{"compound": "orthorhombic Sc5Rh2In4", "space_group": "Pbam, #55", "system": "neutral Sc vacancy (V_{Sc})", "method": "r2SCAN meta-GGA", "change in total cell magnetization due to one vacancy [Bohr magnetons]": 0.00}
{"compound": "DyPt2In", "space_group": "P63/mmc", "system": "neutral In vacancy", "method": "r2SCAN meta-GGA", "remark": "4f moments left out", "change in total cell magnetization due to one vacancy [Bohr magnetons]": 0.00}
{"compound": "trigonal MgGeTeO6", "space_group": "P-31c, #163", "system": "neutral O vacancy (V_{O})", "method": "r²SCAN+rVV10", "change in total cell magnetization due to one vacancy [Bohr magnetons]": 0.00}
{"compound": "Ruddlesden–Popper Ba3Sn2O7", "system": "neutral O vacancy (V_{O})", "method": "r2SCAN meta-GGA", "change in total cell magnetization due to one vacancy [Bohr magnetons]": 0.00}
{"compound": "PbSnTe2", "space_group": "P4/mmm", "system": "neutral Te vacancy", "method": "r²SCAN+rVV10", "change in total cell magnetization due to one vacancy [Bohr magnetons]": 0.00}
{"compound": "CsInI2", "space_group": "P21/m", "system": "neutral I vacancy", "method": "r²SCAN+rVV10", "change in total cell magnetization due to one vacancy [Bohr magnetons]": 1}
{"compound": "orthorhombic SrGa2Te4", "space_group": "Cccm, #66", "system": "neutral Ga vacancy (V_{Ga})", "method": "r²SCAN+rVV10", "change in total cell magnetization due to one vacancy [Bohr magnetons]": 0.00}
{"compound": "hexagonal GdZnGe", "space_group": "P63/mmc, #194", "system": "neutral Zn vacancy (V_{Zn})", "method": "r2SCAN meta-GGA", "change in total cell magnetization due to one vacancy [Bohr magnetons]": 0.25}
{"compound": "cubic Ba2HfTiO6", "space_group": "Fm-3m, #225", "system": "neutral Hf vacancy (V_{Hf})", "method": "r2SCAN meta-GGA", "change in total cell magnetization due to one vacancy [Bohr magnetons]": 2}
{"compound": "Li2Co3NbO8", "space_group": "P63mc", "system": "neutral O vacancy", "method": "r²SCAN+rVV10", "change in total cell magnetization due to one vacancy [Bohr magnetons]": 0.00}
{"compound": "rhombohedral Fe2SiO4", "space_group": "R3m, #160", "system": "neutral O vacancy (V_{O})", "method": "r2SCAN meta-GGA", "change in total cell magnetization due to one vacancy [Bohr magnetons]": 0.00}
{"compound": "Ag2Ga2Te3S", "space_group": "C2", "system": "neutral Ag vacancy", "method": "r²SCAN+rVV10", "change in total cell magnetization due to one vacancy [Bohr magnetons]": 0.00}